First-principles data

BaLaPt4 in F-43m / MACE-MPA-0 (machine-learned potential) / lowest q = 0 optical phonon frequency ν_opt (minus sign if imaginary): 77.37 cm⁻¹
Li2Mg2TlGaO6 in C2 / optB86b-vdW (remark: doubtful: it includes the strain energy of another functional's geometry) / heat of formation: -2.1 eV atom⁻¹
GaAl2N2Sb in Cm / LDA (remark: doubtful: it includes the strain energy of another functional's geometry) / heat of formation: -0.8 eV atom⁻¹
CaGa2TiO6 in R3 / MACE-MPA-0 (machine-learned potential) / Hill shear modulus: 54.03 GPa / E_Hill: 145.2 GPa / elastic modulus C11: 266.8 GPa / elastic modulus C12: 150.4 GPa / elastic modulus C13: 85.11 GPa / elastic modulus C33: 232.8 GPa